DFT results

Formula	Space group	System	Method	Remark	Isotropic ²⁹Si hyperfine coupling a [MHz]	Axial ²⁹Si hyperfine coupling b (A∥ = a + 2b) [MHz]
diamond cubic Si	Fd-3m	Zn on Si's site next to interstitial Fe, charge -1, spin 3/2, about C3v symmetry, nucleus: Si with 4 Si at 2.34 to 2.36 Å, 4.8 Å from the atom with the most spin, mean of 3 alike	r2SCAN on HSE06 geometries	the isotropic part lacks core polarization	1.58	-0.77